Computed values

Task: estimate the HSE06 result for RbAmGeS4 (space group P21).
Answer: calculated band gap 2.03 eV

Q: What does r2SCAN+rVV10 give for CsC4O3SF9 (space group P21)?
A: The hole mass (along a) is 3.6 m_e and the hole mass (along b) is 10 m_e.

Task: estimate the r²SCAN result for Cs2PoOF4 (space group #63).
Answer: electrons per atom (filled shells, F 2p) 5.7 and band centre from the valence band top (filled shells, F 2p) -2.62 eV

Task: estimate the HSE06 result for Y2FeSi2 (space group #71).
Answer: calculated band gap 0.00 eV

Q: What does r2SCAN shifted to the HSE06 gap give for Nd3VO4Se3 (space group Pm) (remark: 4f levels left out)?
A: The calculated onset above band gap is 0.42 eV, the onset of direct absorption at 10 per μm is 3.08 eV, the direct absorption at 589 nm is 0.00 per μm and the efficiency of an ideal solar cell 0.5 μm thick by direct absorption is 12.2 %.

Task: estimate the r2SCAN+U result for YAg3Ni4O12 (space group #204).
Answer: interband ε2 (0.5 eV) 16, interband ε2 (0.75 eV) 16, interband ε2 (1 eV) 8.3, interband ε2 (1.25 eV) 7.3, interband ε2 (1.5 eV) 7.6 and interband ε2 (2 eV) 6.7

Q: What does r²SCAN give for Ca2Si3 (space group #63)?
A: The unscreened plasma energy of free electrons is 3.62 eV, the least unscreened plasma energy over polarisations is 2.03 eV, the lowest plasmon is 13.97 eV, the plasmonic quality −ε1/ε2 at 633 nm is 0.28, the sunlight absorbed by an opaque piece is 49 % and the daylight through a 10 nm film is 62 %.

Task: estimate the r2SCAN shifted to the HSE06 gap + SOC result for BiOAt (space group #129).
Answer: refractive index at long wavelengths 3.28, electronic permittivity 10.8, refractive index at 589 nm 3.49, birefringence at long wavelengths 0.501, birefringence at 589 nm 0.029 and onset of direct absorption at 1 per μm 0.86 eV

Q: What does r2SCAN+rVV10 give for Rb4RhTeCl12 (space group #123)?
A: The states at Fermi level with spin-orbit coupling is 0.44 per eV per atom.

Task: estimate the r²SCAN result for SrNiRhAs2 (space group #129).
Answer: permittivity at 633 nm (ε1) -4.5 and permittivity at 633 nm (ε2) 16

Q: What does r²SCAN give for CsGd(SO4)2 (space group P-3)?
A: The shear modulus is 13.0 GPa, the Young's modulus is 29.5 GPa, the Poisson ratio is 0.14, the density is 3.68 g/cm³, the hydrostatic bulk modulus is 13.4 GPa and the universal anisotropy index is 0.67.

Task: estimate the r²SCAN result for Y2Pt4AuGe3 (space group #115).
Answer: nearest neighbours (Pt–Ge) 2.37 Å, nearest neighbours (Pt–Au) 2.74 Å and nearest neighbours (Y–Pt) 3.01 Å